HCO adsorbed on Ru(0001) precovered with 1.3 dmbd per nm², 1.59 nm² cell, dmbd: 2,3-dimethylbutadiene; r2SCAN+rVV10//rev-vdW-DF2 (remark: the same calculation in rev-vdW-DF2 missed its lab check on clean surfaces; an adsorbed state may be short-lived; the clean surface's cell may differ in width); adsorption energy penalty vs. the clean surface (positive = weaker binding) 0.07 eV
SiH4 adsorbed on a (110) molybdenum surface already carrying 1.7 acetylacetonate groups per square nanometer, 1.75 nm² cell, acac: acetylacetonate; optB88-vdW//rev-vdW-DF2 (remark: the same calculation in rev-vdW-DF2 missed its lab check on clean surfaces; the layer rearranges into a higher form than its reference, and a lower one may exist; an adsorbed state may be short-lived; it may split as it lands; the search may have missed a lower arrangement of the layer; the clean surface's cell may differ in width); adsorption energy penalty vs. the clean surface (positive = weaker binding) 0.26 eV